Compound, Space group, Case, Functional, Remark, Result
Ru2HfP2, I4/mmm, -, PET-MAD-S 1.6 (machine-learned potential), -, lowest optical phonon frequency at Γ (imaginary shown as negative) 80.08 cm-1
Rh5Ti, Cmmm, 10 GPa, HSE, -, lowest optical phonon frequency at Γ (imaginary shown as negative) 146.0 cm-1
TiAg4Te4, I-42m, -3% (110) biaxial strain, GGA-PBEsol, -, lowest optical phonon frequency at Γ (imaginary shown as negative) 27.20 cm-1
CsCl-type PdMn, -, -1% (110) biaxial strain, r²SCAN, not the ground state, lowest optical phonon frequency at Γ (imaginary shown as negative) 198.2 cm-1
BiCa2SbO6, C2/m, in the Ca2InSbO6 lattice, r²SCAN, -, lowest optical phonon frequency at Γ (imaginary shown as negative) -73.11 cm-1
As2SnSe5, P1, in the Sb2SnSe5 lattice, r²SCAN+D3(BJ), -, lowest optical phonon frequency at Γ (imaginary shown as negative) 33.97 cm-1
LiNiRhSc, F-43m, -, PET-OMat-S (machine-learned potential), -, lowest optical phonon frequency at Γ (imaginary shown as negative) 143.0 cm-1
ZnRu2Nb, Fm-3m, 10 GPa, HSE, -, lowest optical phonon frequency at Γ (imaginary shown as negative) 193.7 cm-1
Cu2AgIr, P4/mmm, 5 GPa, HISS, -, lowest optical phonon frequency at Γ (imaginary shown as negative) 89.82 cm-1
ZnTe (zinc telluride), P6_422, "ε_[0001] = +0.75%, uniaxial", PET-MAD-S 1.6 (machine-learned potential), -, lowest optical phonon frequency at Γ (imaginary shown as negative) 53.70 cm-1
Al2GaP3, R3, -, GGA-PBEsol, -, lowest optical phonon frequency at Γ (imaginary shown as negative) 88.93 cm-1; average high-frequency dielectric constant 9.076; direction-averaged n(0) 3.013; birefringence n∥ − n⊥ relative to the optic axis 0.061
Sn2Ni, Fm-3m, -, SevenNet-0 (machine-learned potential), -, lowest optical phonon frequency at Γ (imaginary shown as negative) 112.6 cm-1